Computed values

r²SCAN+rVV10 run on La₂OCl₃ (C2/m) finished: me* = 5.60 mₑ
r2SCAN meta-GGA run on Rb4Hg3F10 (I4/mmm) finished: energy above the convex hull = 6 meV per atom, cohesive energy = 3.03 eV/atom, ρ = 5.71 g cm⁻³, DFT+SOC formation energy = -2.244 eV/atom
r2SCAN meta-GGA run on YPtGe (Imm2) finished: number of 4p electrons per germanium atom in filled states = 3.0, occupied Ge 4p band center relative to the Fermi level = -3.38 eV
r2SCAN meta-GGA run on ZrTa2Mn9 (R-3m) finished: mean net atomic charge of Zr from Bader analysis = 1.48 e, mean net atomic charge of Ta from Bader analysis = 0.63 e, mean net atomic charge of Mn from Bader analysis = -0.30 e
r2SCAN meta-GGA run on Hf₂ZrNi₃PdAs₄ (Pm) finished: average Bader volume of Hf = 13.5 Å3, average Bader volume of Zr = 13.9 Å3, average Bader volume of Ni = 13.1 Å3, average Bader volume of Pd = 18.9 Å3, average Bader volume of As = 20.8 Å3
r²SCAN+rVV10 run on ordered FeTe₀.₇₅Se₀.₂₅ (Imm2) finished: Fe 3d projected DOS at the Fermi level (states/eV per Fe atom) = 0.11, Te 5s projected DOS at the Fermi level (states/eV per Te atom) = 0.002, Te 5p projected DOS at the Fermi level (states/eV per Te atom) = 0.11, Se 4p projected DOS at the Fermi level (states/eV per Se atom) = 0.023
r2SCAN meta-GGA run on Nb₅Ru₆Au (Immm) finished: ρ × λ (worst axis) = 19.9 ×10⁻¹⁶ Ω m²
HSE06 hybrid DFT run on NaMgRhH₆ (F4̄3m) finished: computed band-gap energy = 3.99 eV
r2SCAN meta-GGA run on YHfCu (Cmcm) finished: computed band-gap energy = 0.00 eV
r²SCAN+U run on FrMnMo₂O₈ (C2/m) finished: absolute value of the spin moment μS at the Mn site (SOC included) = 3.33 μ_B
HSE06 hybrid DFT run on Ag2NiVS4 (P-42m) finished: computed band-gap energy = 1.64 eV
r2SCAN meta-GGA run on CuInTiS₃ (P2₁/m) finished: electron DOS effective mass = 1.5 mₑ, effective density of states at the conduction band edge at 300 K = 4.8e+19 per cm³, energy of the next conduction band above the lowest one = 0.10 eV, hole eff. mass = 0.62 mₑ, density of states effective mass of holes = 0.89 mₑ, effective DOS Nv (T = 300 K) = 2.1e+19 per cm³
r2SCAN meta-GGA run on Mg₅InAl (C2/c) finished: interband ε2 at 0.5 eV = 96, interband ε2 at 0.75 eV = 67, interband ε2 at 1 eV = 57, interband ε2 at 1.25 eV = 71, interband ε2 at 1.5 eV = 49, interband ε2 at 2 eV = 20
r2SCAN meta-GGA run on sodium trithiophosphate (Cmc2₁) finished: number of 3p electrons per phosphorus atom in filled states = 1.7, occupied P 3p band centre relative to the VBM = -5.12 eV, number of 2p electrons per oxygen atom in filled states = 5.1, occupied O 2p band centre relative to the VBM = -3.49 eV, number of 3p electrons per sulfur atom in filled states = 4.8, occupied S 3p band centre relative to the VBM = -1.53 eV
r²SCAN+rVV10 shifted to the HSE06 gap run on K2PaS3 (C2/m) finished: computed onset energy in excess of the band gap Eg = 0.02 eV, energy at which direct absorption first reaches 10 per micrometre = 4.86 eV, direct absorption coefficient at 589 nm = 0.00 per μm, ideal solar cell efficiency for a 0.5 μm thick absorber with direct absorption only = 10.3 %
r2SCAN meta-GGA run on Ba₂ZnSe₂F₂ (P4̄m2) finished: elastic stiffness constant C11 = 101 GPa, elastic stiffness constant C12 = 25.6 GPa, elastic stiffness constant C13 = 40.5 GPa, elastic stiffness constant C33 = 63.6 GPa, elastic stiffness constant C44 = 36.0 GPa, elastic stiffness constant C66 = 24.8 GPa
r²SCAN+U run on CuPtGaO₄ (Imma) finished: number of 4p electrons per gallium atom in filled states = 0.7, occupied Ga 4p band centre relative to the VBM = -5.71 eV, number of 2p electrons per oxygen atom in filled states = 4.9, occupied O 2p band centre relative to the VBM = -4.89 eV
r2SCAN meta-GGA run on TaVMn₄ (F4̄3m) finished: formation energy per atom = 0.02 eV/atom
r2SCAN meta-GGA run on Y₂Sc₃Si₄ (Pnma) finished: mean net atomic charge of Y from Bader analysis = 1.58 e, mean net atomic charge of Sc from Bader analysis = 1.47 e, mean net atomic charge of Si from Bader analysis = -1.89 e
r2SCAN meta-GGA run on BaCoRuP₂ (I4̄m2) finished: G = 59.9 GPa, Young's modulus E = 150 GPa, ν = 0.25, ρ = 6.34 g cm⁻³, bulk modulus (K) = 97.4 GPa, AU = 0.70
r2SCAN meta-GGA run on LaPdSn₂ (Cmcm) finished: interband ε2 at 0.5 eV = 40, interband ε2 at 0.75 eV = 26, interband ε2 at 1 eV = 22, interband ε2 at 1.25 eV = 20, interband ε2 at 1.5 eV = 20, interband ε2 at 2 eV = 16
r²SCAN+rVV10 run on K₈As₂Te (Immm) finished: number of 5s electrons per tellurium atom in filled states = 1.8, occupied Te 5s band centre relative to the VBM = -10.56 eV, number of 5p electrons per tellurium atom in filled states = 5.3, occupied Te 5p band centre relative to the VBM = -2.21 eV
r2SCAN meta-GGA run on IrZnSn (P4/nmm) finished: bare plasma frequency ωpl = 5.08 eV, RMS Fermi velocity = 8.12 ×10⁵ m/s, ρ0λ product = 15.7 ×10⁻¹⁶ Ω m², minimum plasma frequency = 5.01 eV, maximum plasma energy ħω_p = 5.11 eV, ρλ along the most favorable axis = 15.3 ×10⁻¹⁶ Ω m²
r2SCAN meta-GGA run on FrBO₂ (R3̄c) finished: average volume per atom = 20.2 Å^3/atom